First-principles data

orthorhombic Sr₃P₄ in Fdd2, Si substituting for P (SiP), site multiplicity 16, Wyckoff letter b, coordinates 0.08, 0.5, 1.0 / r2SCAN+rVV10 with HSE06 band edges / (+/0) defect level above the top of the valence band: 0.40 eV / (+/0) defect level below the bottom of the conduction band: 1.09 eV / (0/-) defect level above the top of the valence band: 0.86 eV / (0/-) defect level below the bottom of the conduction band: 0.63 eV
monoclinic Mg₃TeSe₂ in Cc, Br substituting for Se (BrSe), lattice site 4a (0.39 0.25 0.63), growth environment most favourable for its incorporation / r2SCAN+rVV10 with HSE06 band edges / defect formation energy ΔHD,q (q = +1, EF = EV): -1.70 eV / defect formation energy ΔHD,q (q = 0, EF = EV): 1.48 eV / defect formation energy ΔHD,q (q = -1, EF = EV): 5.00 eV
HfSSe in P-3m1, random alloy / r2SCAN+rVV10 / enthalpy of mixing: 2.9 meV per atom / regular-solution interaction parameter: 0.018 eV per shared site / crystal density: 6.70 g/cm3 / V/V_Vegard − 1: 0.6 %
monoclinic K₂Y₄Cu₄Se₉(001) in C2/m, top layer Se, then Y, Se and Cu and, on the other side, top layer KCu, then Se / r2SCAN / averaged surface energy E_surf: 0.41 J/m2 / average of the principal surface stresses (mean of both faces, tension positive): 0.0 N/m
orthorhombic Bi₂SeS₂(011) in Immm, top layer S, then Bi, from the bulk band edges / HSE06 / ionization potential: 5.63 eV
CdBeS2 in Pna21, self-trapped hole / r2SCAN (remark: no self-trapped carrier was found) / self-trapping energy: 0.00 eV
trigonal KNaThF₆(101̄0) in P3̄, top layer F, then a half-occupied layer of Na and F, from the bulk band edges / HSE06 / ionization potential: 9.27 eV
PdSbSe in P213, (110) surface, ending in Se over Pd2SbSe / r2SCAN / azimuthally averaged tensile surface stress: 1.5 N/m